formula & space group & functional & result & lab value \\
\hline
bismuth oxide fluoride & No. 166 & HSE06 & cell parameter a 3.983 Å; lattice constant c 20.42 Å; D$_{calc}$ 8.664 g/cm^3; average nearest-neighbor distance ⟨d$_{NN}$⟩ 2.302 Å; distance from oxygen to the closest atom in its first coordination shell 2.205 Å; largest O–ligand distance in the first coordination shell 2.401 Å & BiOF (zavaritskite, P4/nmm): density = 9.21 g/cm³ (from X-ray cell) \\
Nb4Sn3 & I4/mmm & r²SCAN & cell parameter a 3.604 Å; lattice constant c 21.14 Å; D$_{calc}$ 8.803 g/cm^3; average nearest-neighbor distance ⟨d$_{NN}$⟩ 2.928 Å & - \\